r2SCAN gives a MoSi2-type AlAu2(001) slab (film thickness 13.1 Å) (remark: doubtful: it includes the strain energy of another functional's geometry) a surface energy of 1.32 J/m².

PW91 predicts that the (110) surface of Cs2PtH6 (Fm-3m) (12.5 Å film) (remark: doubtful: it includes the strain energy of another functional's geometry) has a surface energy of 0.15 J/m².

MACE-MPA-0 (machine-learned potential) predicts that a HgZnSSe(11-20) slab (P3m1, #156) (film thickness 6.1 Å) has a surface energy of 0.21 J/m².

PET-OMAD-S+D3(BJ) (machine-learned potential) gives the (001) surface of SrSi2 (P4332) (8.1 Å film) a surface energy of 1.15 J/m².

optB88-vdW gives the (100) surface of Sc4AlN5 (C2/m) (9.0 Å film) (remark: doubtful: it includes the strain energy of another functional's geometry) a surface energy of 3.88 J/m².

PBEsol predicts that the (001) facet of aluminum hydride (AlH3) (Pnnm, #58) (film thickness 8.6 Å) has a surface energy of 0.91 J/m².

EAM (force field) predicts that the (0001) surface of Ta2MoCo9 (R-3m) (12.3 Å film) has a surface energy of 2.19 J/m².

PBE gives a CoFe(110) slab (Pm-3m, #221) (film thickness 4.0 Å) (remark: doubtful: it includes the strain energy of another functional's geometry) a surface energy of 2.26 J/m².

LDA gives a TiTaSi4(010) slab (Amm2, #38) (film thickness 7.1 Å) (remark: doubtful: it includes the strain energy of another functional's geometry) a surface energy of 2.22 J/m².

PET-OMAD-S (machine-learned potential) predicts that a beta-InGaO3(100) slab (film thickness 19.1 Å) has a surface energy of 0.48 J/m².

PBE gives a Pb4SnSe5(100) slab (I4/mmm, #139) (film thickness 6.4 Å) (remark: doubtful: it includes the strain energy of another functional's geometry) a surface energy of 0.49 J/m².

PBEsol gives a L10 NiFe(110) slab (film thickness 5.2 Å) a surface energy of 2.79 J/m².

PBEsol predicts that the (101) facet of platinum(II) sulfide (PtS) (P4_2/mmc, #131) (film thickness 6.0 Å) has a surface energy of 0.87 J/m².

PBE predicts that a NiCuIn(11-20) slab (P3m1, #156) (film thickness 4.3 Å) has a surface energy of 0.97 J/m².

WC predicts that the (11-20) facet of yttrium orthoaluminate (YAlO3) (R-3c, #167) (film thickness 8.0 Å) (remark: doubtful: it includes the strain energy of another functional's geometry) has a surface energy of 1.60 J/m².

PET-MAD-S 1.6 (machine-learned potential) predicts that an InGaAlBSb4(010) slab (Cm, #8) (film thickness 10.7 Å) has a surface energy of 0.42 J/m².